Computed values

With constrained RPA (on r2SCAN's bands without spin), we obtain for Li2CuO2 [Immm] (bands: r2scan) a U_cRPA (frontier d bands) of 4.0 eV, a cRPA U/W ratio of the frontier d bands of 3.68 and an energy cost of moving an electron between two ions divided by the hopping broadening of its orbitals of 4.97.
Calculations on KCuAlF6 [P4mm] with constrained RPA (on PBEsol's bands without spin) yield a U_cRPA (frontier d bands) of 8.5 eV, a Hund's exchange J_H of the frontier d bands from constrained RPA of 0.60 eV, a cRPA U/W ratio of the frontier d bands of 2.88 and an energy cost of moving an electron between two ions divided by the hopping broadening of its orbitals of 4.36.
With constrained RPA (on PBEsol's bands without spin), we obtain for CdI2-type VBr2 [P-3m1] a U_cRPA (frontier d bands) of 3.1 eV, a Hund's exchange J_H of the frontier d bands from constrained RPA of 0.39 eV, a cRPA U/W ratio of the frontier d bands of 2.93 and an energy cost of moving an electron between two ions divided by the hopping broadening of its orbitals of 3.21.
With constrained RPA (on PBEsol's bands without spin), we obtain for KNbOF3 [P4mm] a U_cRPA (frontier d bands) of 5.2 eV, a cRPA U/W ratio of the frontier d bands of 2.86 and an energy cost of moving an electron between two ions divided by the hopping broadening of its orbitals of 2.87.